Calculated properties

At the DFT-PBEsol level, a (111)-oriented surface of Ge (10.0 Å film, hydrogen-capped) shows an electron affinity χ of 4.2 eV.